Computed values

| crystal | system | theory | remark | Hf 4f7/2 binding energy (referenced to the vacuum level of the adsorbate-free surface, calibrated to one measured line) [eV] |
|---|---|---|---|---|
| amorphous HfO2 with 6.7 OH per nm² | surface Hf atom (bonded to 7 O; 2.6 Å below the adsorbate-free surface's top heavy atom) beside intact adsorbed Sn(NMe2)4, coverage 0.84 per nm² | r²SCAN ΔSCF on r²SCAN+rVV10 geometries | its lab check passed, but had no case like this; one small patch, and a learned potential made the glass; its calibration, in a metal, may not carry over; at best metastable, as a reacted form is lower; a bond of the surface opens; less sure for a transition metal in a compound | 21.09 |